DFT results

Our DFT code (LDA) run on HKMG stack (TaC gate, 2.1 nm HfO2 HK, 0.5 nm SiO2 IL, contact plane containing 2 Ru, O plane containing 3 N) finished: threshold voltage = 0.0907 V, log10 of the gate leakage = -3.12 A/cm², effective work function = 4.29 eV, work of separation = 6.85 J/m²
Our DFT code (LDA) run on HKMG stack (TiC gate, 1.8 nm HfO2 HK, 0.7 nm SiO2 IL, contact plane containing 4 Al, O plane containing 2 C) finished: threshold voltage = -0.670 V, log10 of the gate leakage = 0.253 A/cm², channel charge = 22.8 10¹²/cm², effective work function = 3.53 eV, work of separation = 6.42 J/m²
Our DFT code (PBE) run on TiN on 2.2 nm HfO2 and 0.7 nm SiO2, cap plane with 1 Al and 2 Zr, oxygen plane with 3 vacant, contact plane with 4 vacant finished: threshold voltage = 0.218 V, log10 of the gate leakage = -5.32 A/cm², channel charge = 6.87 10¹²/cm², effective work function = 4.43 eV, work of separation = 8.91 J/m²
Our DFT code (LDA) run on HfN on 2.3 nm HfO2 and 0.7 nm SiO2, cap plane with 1 Al, oxygen plane with 3 vacant, contact plane with 4 vacant, second plane with 2 O finished: threshold voltage = -0.203 V, log10 of the gate leakage = -3.74 A/cm², effective work function = 4.01 eV, work of separation = 7.63 J/m²
VASP (PBE) run on MoC/2.5 nm HfO2/0.7 nm SiO2 gate stack (cap plane: 2 Sc, contact plane: 1 Nb) finished: threshold voltage = 0.159 V, log10 of the gate leakage = -6.37 A/cm², channel charge = 7.41 10¹²/cm², effective work function = 4.37 eV
Our DFT code (LDA) run on WC on 2.8 nm HfO2 and 0.4 nm SiO2, cap plane with 3 Zr, oxygen plane with 1 N, contact plane with 2 Pt finished: threshold voltage = -0.103 V, log10 of the gate leakage = -4.70 A/cm², channel charge = 14.1 10¹²/cm², effective work function = 4.10 eV, work of separation = 5.26 J/m²
VASP (PBE) run on ZrN-gated HfO2/SiO2 bilayer (2.3 nm/0.7 nm) containing 2 cap-plane Al along with 3 O-plane and 4 contact-plane vacancies finished: threshold voltage = 0.518 V, channel charge = 2.31 10¹²/cm², effective work function = 4.73 eV
drift-diffusion with the PBEsol barrier (HSE06 oxide band edges) run on NbN/1.4 nm HfO2/0.87 nm SiO2 gate stack (oxygen plane: 3 N, contact plane: 4 Hf, 2nd plane: 1 B) finished: threshold voltage = -0.432 V, channel charge = 17.3 10¹²/cm²